Calculated properties

HSE06 on r2SCAN geometries run on amorphous In-Ga-Zn oxide (In:Ga:Zn = 2:1:3), Ga atom (bonded to 4 O at 1.84 to 1.91 Å), defect-free, quenched sample 3 (remark: such values missed their lab check; a learned potential made the glass) finished: gallium-71 quadrupolar coupling C_Q = 14.1 MHz
r2SCAN run on glassy Ga2O3, 12 O atoms (those within 4 Å of the defect) at an O vacancy (charge +2; the missing O was bonded to 3 Ga; nearest metals Ga at 1.8 Å, Ga at 2.5 Å, Ga at 2.5 Å, Ga at 2.5 Å and Ga at 3.1 Å) (remark: not checked against measurements; a learned potential made the glass; includes a lasting rearrangement of the glass; without the cell's charged background, about 0.2 eV higher per unit of positive charge) finished: average initial-state O 1s BE shift vs. the same atoms in the defect-free cell = 0.38 eV
r2SCAN run on Ru (ruthenium metal) (No. 194), Cu_Ru + C_i defect complex, cell with 96 lattice sites, defect–defect distance 3.31 Å, 3 bridging host atoms, C 6-fold coordinated to Ru finished: change in relaxation volume upon pair formation = -0.1 Å3, maximum displacement d_max of the host atoms = 0.12 angstrom, Cu Bader charge = 0.07 e, nearest Cu–Ru separation = 2.63 angstrom, displacement of Cu from the ideal lattice site = 0.03 angstrom, C Bader charge = -0.84 e
rev-vdW-DF2 on r2SCAN+rVV10 geometries run on lone Re adatom on a suspended 1H-MoS2 sheet, one layer thick, where the three S columns around one ring are vacant (remark: the same calculation in r2SCAN+rVV10 missed its lab check) finished: transition-state energy for penetration relative to the free atom = -6.10 eV, energy difference between the penetration transition state and an adatom on the pristine sheet, positive if the transition state is higher = -4.24 eV
HSE06 on r2SCAN+rVV10 geometries run on wurtzite AlN with In on 16.7% of the cation sites and Gd on 16.7% of the cation sites, stress-free, one quasi-random Al32In8Gd8N48 cell, lowest unconstrained path found for polarization reversal in 48 formula units (remark: not checked against measurements) finished: transition-state energy for polarization switching, relative to the initial polar state = 55.4 meV per formula unit
r2SCAN run on CuAl2 (copper dialuminide) (No. 140), Mn_Cu + F_i defect complex, θ-phase, 96 lattice sites per supercell, pair distance 4.24 Å, sharing no host neighbours, F sitting next to 2 Al atoms finished: change in relaxation volume upon pair formation = 2.3 Å3, maximum displacement d_max of the host atoms = 0.51 angstrom, nearest Mn–Cu separation = 2.41 angstrom, displacement of Mn from the ideal lattice site = 0.02 angstrom, nearest F–Al separation = 1.82 angstrom
r2SCAN run on wurtzite zinc(II) oxide, Ag–vacancy complex (Ag_Zn–V_Zn), lowest-energy structure taken separately for each charge (remark: not checked against measurements) finished: minimum eigenvalue of the elastic dipole tensor P(q = -2), electron chemical potential at the VBM (positive for a defect that expands the host) = 0.0 eV, second-largest principal value of the elastic dipole tensor Pij at q = -2 with the Fermi level at the valence band edge (positive sign for expansion) = 4.0 eV, P1 in the -2 charge state for EF = Ev (elastic dipole principal values ordered P1 ≥ P2 ≥ P3, positive for dilatation of the crystal) = 6.4 eV
r2SCAN molecular dynamics run on pristine Cu(111) after an uptake of 1.5 I atoms nm⁻², recoil ejection of I from the surface, 0.66 nm² slab at 0 K, outermost I with 3 bonds to substrate Cu, launched at 3.231 eV along the outward normal, single run finished: largest force drawing I back toward the surface = 1.57 eV/Å, upward shift of the iodine atom where the force is largest = 0.88 angstrom, emission angle with respect to the normal at the moment the iodine escapes the surface = 0 deg, kinetic energy of I parallel to the surface at the moment of escape = 0.00 eV, kinetic energy of the substrate when I clears the surface = 0.11 eV, largest displacement of any substrate atom when the iodine atom breaks free of the surface = 0.20 angstrom
ωB97M-V/SMD//B3LYP-D4 with 12 explicit outer waters run on aqueous acid–base equilibrium [Sr(C6H4O2)(H2O)6] ⇌ H⁺ + [Sr(C6H4O2)(OH)(H2O)5]⁻, ligand, in any protonation state: catecholate (remark: this method missed its lab check; the method's mean absolute error on like measurements is 1.6 log units; a species often fell apart among outer waters) finished: acid dissociation exponent at 25 °C = 14.4, ΔG° of reaction at 25 °C = 82.2 kJ/mol
r2SCAN on r2SCAN+rVV10 geometries run on pristine Pt(111), adsorbed product of the step WF6 → WF5* + F*, adsorbed at an areal density of 0.94/nm² (remark: the program warned about the relaxation's electronic state; the product may have lower forms) finished: work function with the adsorbate present = 6.75 eV
rev-vdW-DF2 run on amorphous InGaZnO4 surface carrying 6.9 × 10¹⁴ OH/cm², band of the Si-H stretch of SiH2 bonded to N and O (the lower in wavenumber of 2 such; one mode per cell) at the reacting site before the step O-H* + O-SiH2(NEt2)* → (O)2SiH2* + HNEt2 (earlier: SiH2(NEt2)2 binds at O-H and loses NEt2 as HNEt2), slab model with a cell area of 1.2 nm² (remark: one small patch, and a learned potential made the glass) finished: average length of the bonds undergoing the stretching vibration = 1.507 angstrom
HSE06 run on alpha-quartz silicon dioxide (No. 154), C–C complex (C_O–C_Si), lowest-energy structure taken separately for each charge (remark: not checked against measurements) finished: defect relaxation volume in charge state +2 at EF = E_VBM = -36.0 Å3, relaxation volume ΔV_rel of the +2 charge state, Fermi energy at the conduction band edge = -2.3 Å3, change in formation energy per unit tensile biaxial strain in the (001) plane for charge state +2 with the Fermi level at the valence band maximum = 223 meV/%, strain sensitivity of the defect formation energy under [100] uniaxial tensile stress, signed minimum over orientations (q = +2, Fermi level at VBM) = 53 meV/%, max ∂E_form/∂ε for [100] uniaxial stress, tension positive, maximum taken over orientations, charge state q = +2, εF = VBM = 183 meV/%
r2SCAN on HSE06 geometries run on 4H-silicon carbide (No. 186), Rh interstitial, 4H polytype, charge +1, spin 1, about C3v symmetry, nucleus: Si with 4 C at 1.88 to 1.89 Å, 3.78 Å from the atom with the most spin, mean of 3 alike (remark: the ground state is unsure) finished: integrated spin magnetization in the atom's Voronoi volume = 0.019 electrons
DD-PBE0 on HSE06 geometries run on monoclinic HfO2 (P21/c), Sn on Hf's site next to Sn on Hf's site, charge +1, spin 1/2, about C1 symmetry, nucleus: Hf with 7 O at 2.03 to 2.21 Å, 2.18 Å from the atom with the most spin (remark: the isotropic part lacks core polarization) finished: isotropic hyperfine coupling constant of ¹⁷⁷Hf = -16.0 MHz, ¹⁷⁷Hf dipolar HFC A_dip (A∥ = A_iso + 2A_dip) = -0.65 MHz
RPBE run on Mo diffusion in bulk fcc Ir (remark: the same calculation in r2SCAN missed its lab check) finished: migration energy of the substitutional molybdenum–iridium vacancy complex = 2.86 eV
HSE06 ΔSCF on r2SCAN geometries run on ZB indium(III) phosphide, Be atom occupying an In lattice site, charge -1, atom: In with 4 P at 2.56 to 2.58 Å, 4.1 Å from the defect (remark: such values missed their lab check, which had only other elements; one k-point can split like atoms by about 0.3 eV) finished: In 3d core-level shift relative to the perfect crystal = -0.28 eV
harmonic transition-state theory on optB88-vdW//rev-vdW-DF2 run on reaction ScCp3* → ScCp2* + (Cp)* on Al/Sc-terminated Al3Sc(111) precovered with 2.5 CH3CH(CH2)CH3 per nm², periodic surface cell of 2.03 square nanometres (remark: the same calculation in rev-vdW-DF2 missed its lab check on clean surfaces' barriers; the barrier may be too high, as the path starts above the reactants' lowest state; only an estimate, as no saddle converged; may be too fast, as any rise to the separated fragments isn't counted) finished: decadic logarithm of the forward rate coefficient in s⁻¹ at 200 °C = 5.4, decadic logarithm of the forward rate coefficient in s⁻¹ at 300 °C = 6.7, decadic logarithm of the forward rate coefficient in s⁻¹ at 400 °C = 7.5
ωB97M-V//ωB97X-D3(BJ) run on gas-phase addition WOF4 + SiCl(CH3)3 → W(Si(CH3)3(O))ClF4 (remark: not checked against measurements) finished: enthalpic barrier at 298 K from infinitely separated reactants along the singlet reaction path = 79.9 kJ/mol
r2SCAN+rVV10 run on bare Mo(110) surface, band of the bend of CH bonded to two C, Mo and Pt (mixed with the rock of CH3 bonded to C; bend of CH bonded to two C and three Mo; one mode per cell) at the reacting site after the step Pt(MeCp)Me3 → Pt(MeCp)Me2* + Me*, slab model with a cell area of 1.1 nm² (remark: not checked against measurements; other bonds also changed, which the equation doesn't show; the product may have lower forms) finished: surface-normal component of the infrared intensity per cell = 3.0 km/mol
r2SCAN run on C11b WSi2 with Cu substituted on W sites at the (103)[010] symmetric tilt grain boundary, substitutional for W in the GB plane, 1.00 nm² per solute (remark: not checked against measurements) finished: segregation energy E_seg (zero: solute substituting in bulk WSi2, negative: bound) = 0.18 eV
r2SCAN run on interstitial H near the interface of SiO2 on Ge(001), 7.2 Å into the Ge from interface 2, bonded to 2 Ge at charge +1, bonded to 1 Ge at charge -1 (remark: one site in one model; shallow levels aren't counted) finished: most stable defect charge state with the Fermi energy at the top of the germanium valence band = 1 e, most stable charge state for a Fermi level at the Ge conduction-band edge = -1 e
binary-encounter-Bethe (BEB) theory on G0W0 levels//ωB97X-D3(BJ) run on gaseous Ta(NH2)3, name: triamidotantalum (remark: not checked against measurements) finished: 50 eV total electron ionisation (EI) cross-section = 15.6 Å², 70 eV total electron ionisation (EI) cross-section = 15.9 Å², 100 eV total electron ionisation (EI) cross-section = 15.1 Å², 200 eV total electron ionisation (EI) cross-section = 11.8 Å², 500 eV total electron ionisation (EI) cross-section = 6.83 Å², 1000 eV total electron ionisation (EI) cross-section = 4.12 Å²
r2SCAN-D4/SMD//B3LYP-D4 run on aqueous cleavage of the Si-N bond of SiCl(OH)2-NHSiH3 (a cluster model of nitride with leftover Cl) by water (helped by NH3), 1 M etchant, 3 more waters treated explicitly, associative channel (remark: this method missed its lab check) finished: relative Gibbs energy of the post-reaction complex (25 °C, separated reactants as zero) = -37.7 kJ/mol
rev-vdW-DF2//r2SCAN+rVV10 run on SiH2Cl2 adsorbed on the clean adatom–rest-atom reconstructed Ge(111)-(2×2) surface, coverage 0.60 per nm², reacted: split into SiH2Cl (on Ge) and Cl (on Ge), 1 Si-Cl bond opened (remark: the same calculation in r2SCAN+rVV10 missed its lab check; other products may be lower) finished: reactive adsorption energy relative to the gas-phase molecule (negative = exothermic) = -0.97 eV